Simulation summary

According to HSE, Tl2Nb6VCl18 in No. 148 has a maximum absolute local magnetic moment on V (atomic-sphere integration) of 2.56 Bohr magnetons.
At the HSE level, Cs2VF6 in No. 71 shows a maximum absolute local magnetic moment on V (atomic-sphere integration) of 0.78 Bohr magnetons.
At the HSE level, CsCaUBr6 in No. 163 shows a maximum absolute local magnetic moment on U (atomic-sphere integration) of 2.79 Bohr magnetons.
At the HSE level, RbCuF3 in No. 140 shows a maximum absolute local magnetic moment on Cu (atomic-sphere integration) of 0.81 Bohr magnetons.
According to HSE, SrLaCoMnO6 in No. 8 has a maximum absolute local magnetic moment on Co (atomic-sphere integration) of 3.01 Bohr magnetons, a maximum absolute local magnetic moment on Mn (atomic-sphere integration) of 2.68 Bohr magnetons and a maximum absolute local magnetic moment on O (atomic-sphere integration) of 0.15 Bohr magnetons.
At the HSE level, C4H12CoO9 in Cc shows a maximum absolute local magnetic moment on Co (atomic-sphere integration) of 2.65 Bohr magnetons.
At the HSE level, CeAc2CoO6 in No. 14 shows a maximum absolute local magnetic moment on Co (atomic-sphere integration) of 2.65 Bohr magnetons.
At the HSE level, RbKNbF6 in No. 163 shows a maximum absolute local magnetic moment on Nb (atomic-sphere integration) of 0.49 Bohr magnetons.
According to HSE, Sr3BiO6 in No. 148 has a maximum absolute local magnetic moment on O (atomic-sphere integration) of 0.17 Bohr magnetons.
At the HSE level, AuSb2Xe2F12 in No. 2 shows a maximum absolute local magnetic moment on Au (atomic-sphere integration) of 0.52 Bohr magnetons.
According to HSE, BeCrSnF6 in P1 has a maximum absolute local magnetic moment on Cr (atomic-sphere integration) of 3.10 Bohr magnetons.
At the HSE level, U3O7S in Pm shows a maximum absolute local magnetic moment on U (atomic-sphere integration) of 0.88 Bohr magnetons.